First-principles data

Crystal  Space group  Case  Functional  Result
MgAg6Zn  P4/mmm  substitutional Cd on the Mg site (Cd_Mg), on 1 of 4 sublattice sites  PBEsol  mean density of states in a window of roughly ±0.4 eV centred on E_F 0.280 states/eV per atom
SrSi2  R-3m  -  r2SCAN  mean density of states in a window of roughly ±0.4 eV centred on E_F 0.157 states/eV per atom
HfNbN2  P3m1  -  PBE  mean density of states in a window of roughly ±0.4 eV centred on E_F 0.360 states/eV per atom
Nb4TaVC2N4  Cm  -  r2SCAN  mean density of states in a window of roughly ±0.4 eV centred on E_F 0.467 states/eV per atom; mixing enthalpy with respect to Amm2 Nb2VCN2 and Amm2 Nb2TaCN2 0.278 meV per atom